r2SCAN+rVV10 gives the strontium(10-10) (P6_3/mmc)/Sr3GeO(010) (Pnma) interface a shortest interatomic distance across the interface of 2.31 angstrom. r2SCAN+rVV10 predicts that the tantalum dioxide (110) (P4_2/mnm)/zirconium silicate (110) (I4_1/amd) interface has a shortest interatomic distance across the interface of 2.07 angstrom and an interface dipole (ID) of 0.242 eV.